Formula & Symmetry & Case & Method & Remark & Result & experiment \\
\hline
monoclinic Cl6 Sc1 V1 & C2/c & - & r2SCAN+U+rVV10 & - & layer electron affinity 5.89 eV; layer net moment 2 μB per formula unit; layer thickness between outermost nuclei 2.82 Å; layer spacing in the crystal 5.86 Å; shortest contact between layers 3.64 Å & - \\
trigonal Al1 O6 Sb1 Sn1 & P$\bar{3}$1c & point defect Mg$_\text{Al}$ & r2SCAN with HSE06 band edges & further charges may be stable & zero phonon line (electron capture at charge 0) 2.29 eV; relaxation energy (electron capture at charge 0) 1.07 eV; mean phonon energy (electron capture at charge 0) 56 meV; lower bound on the Huang Rhys factor (electron capture at charge 0) 19.2; classical barrier to nonradiative capture (electron capture at charge 0) 0.35 eV; emission peak if radiative (electron capture at charge 0) 1.22 eV & - \\
Ag2BeSiS4 & I-4 & - & r2SCAN with HSE06 band edges & - & p type limit above valence band 0.20 eV; n type limit below conduction band 1.69 eV & - \\
trigonal O6 Sb1 Sc1 Ti1 & P$\bar{3}$1c & point defect V$_\text{O}$ & DD-RSH-CAM & further charges may be stable & transition level above valence band (+2/0) 3.38 eV; transition level below conduction band (+2/0) 2.40 eV & - \\
trigonal Ag1 P2 Se6 Tm1 & P$\bar{3}$1c & - & r2SCAN+rVV10 & - & layer thickness between outermost nuclei 3.56 Å; layer strain when freed 0.0 %; layer spacing in the crystal 6.74 Å; shortest contact between layers 3.85 Å & - \\
CrN & Immm & - & DFT-r2SCAN & - & energy of formation -0.86 eV per atom & CrN (Fm-3m): formation enthalpy = -123 kJ/mol (298 K) \\
tetragonal K2 O12 P4 Sr1 & I$\bar{4}$ & point defect Cl$_\text{O}$, 8g site at (0.11, 0.69, 0.04), under growth conditions most favorable to the defect & r2SCAN with HSE06 band edges & - & formation energy with Fermi level at valence band top (charge +1) -2.36 eV; formation energy with Fermi level at valence band top (charge 0) 2.71 eV; formation energy with Fermi level at valence band top (charge -1) 6.43 eV & - \\
triclinic Ca2 H1 Na1 O9 Si3 & P$\bar{1}$ & point defect Si$_\text{i}$ & r2SCAN with HSE06 band edges & - & unpaired electrons (charge +4) 0.00; unpaired electrons (charge +2) 0.00; unpaired electrons (charge +1) 1; unpaired electrons (charge 0) 0.00; unpaired electrons (charge -1) 1; unpaired electrons (charge -2) 0.00 & - \\
tetragonal Al8 Cu4 Nd1(100) surface & I4/mmm & top layer half a layer of Al, then Al and 4 Cu & DFT-r2SCAN & - & work function 4.51 eV & - \\
Ti2Ni2AlBi & I-42d & Ni vacancy, in the growth that favours it most & r2SCAN with HSE06 band edges & - & formation energy with Fermi level in mid gap 1.47 eV & - \\
monoclinic Cu2 Hf1 Se3 & C2/m & point defect Hf$_\text{i}$ & DFT-HSE06 & - & transition level above valence band (+4/+3) 0.56 eV; transition level below conduction band (+4/+3) 0.71 eV & - \\
orthorhombic lithium dihydrogen arsenate(010) surface & Pna2$_{1}$ & top layer Li, then 2 O & DFT-r2SCAN & - & surface energy 0.42 J/m² & - \\
La8CN3 & C2/m & - & r2SCAN+rVV10 & - & magnetisation 0.070 T; spin polarisation at Fermi level -10 % & - \\
hexagonal Cu1 La3 Se7 Sn1 & P6$_{3}$ & point defect Al$_\text{Sn}$ & r2SCAN+rVV10 with HSE06 band edges & further charges may be stable & unpaired electrons (charge 0) 1; unpaired electrons (charge -1) 0.00 & - \\
hexagonal As1 Ca1 Cu1 & P6$_{3}$/mmc & point defect Cu$_\text{Ca}$ & DFT-HSE06 & - & transition level above valence band (0/-1) 0.00 eV; transition level below conduction band (0/-1) 0.52 eV & - \\
rock-salt scandium phosphide(100) surface & - & top layer ScP, then ScP & DFT-r2SCAN & - & outer atoms move out from slab middle (Sc) -0.10 Å; outer atoms move out from slab middle (P) 0.07 Å & - \\
trigonal Fe1 O6 Pt1 Sb1(10$\bar{1}$2) surface & P$\bar{3}$1c & top layer 2 O, then 2 O and PtSb, from the bulk band edges & DFT-HSE06 & - & electron affinity 5.26 eV & - \\
orthorhombic scandium digermanide & Cmcm & dilute-limit As incorporation & DFT-r2SCAN & it replaces Ge & heat of solution at saturation 0.77 eV; change of volume -1.0 Å³ per solute atom & - \\
monoclinic As1 Cd1 Cs1 Se3 & P2$_{1}$/c & point defect Li$_\text{Cd}$ & r2SCAN+rVV10 with HSE06 band edges & further charges may be stable & transition level above valence band (0/-1) 0.59 eV; transition level below conduction band (0/-1) 2.24 eV & - \\
Ba4TiN4 & P-1 & Si on N's site, site 2i at 0.08 0.64 0.14 & r2SCAN with HSE06 band edges & further charges may be stable & zero phonon line (hole capture at charge -1) 0.84 eV; relaxation energy (hole capture at charge -1) 0.30 eV; mean phonon energy (hole capture at charge -1) 36 meV; lower bound on the Huang Rhys factor (hole capture at charge -1) 8.3; classical barrier to nonradiative capture (hole capture at charge -1) 0.24 eV; emission peak if radiative (hole capture at charge -1) 0.54 eV & - \\
DyPd2Ga & Pnma & (001) surface, ending in DyGa over 2 Pd & DFT-r2SCAN & - & tensile surface stress averaged over directions 1.6 N/m & - \\
calcium-ferrite-type CaCo$_{2}$O$_{4}$ & - & point defect V$_\text{O}$, 4c site (0.08, 0.25, 0.57), most favorable growth conditions for this defect & r2SCAN with HSE06 band edges & - & formation energy with Fermi level in mid gap 2.27 eV & - \\
orthorhombic O1 Sc4(010) surface & Cmce & top layer Sc, then Sc and O & DFT-r2SCAN & - & tensile surface stress averaged over directions 0.4 N/m & - \\
tetragonal lithium metaborate & - & point defect N$_\text{O}$ & r2SCAN with HSE06 band edges & - & zero phonon line (electron capture at charge 0) 5.75 eV; relaxation energy (electron capture at charge 0) 1.35 eV; mean phonon energy (electron capture at charge 0) 120 meV; lower bound on the Huang Rhys factor (electron capture at charge 0) 11.2; classical barrier to nonradiative capture (electron capture at charge 0) 3.60 eV; emission peak if radiative (electron capture at charge 0) 4.41 eV & - \\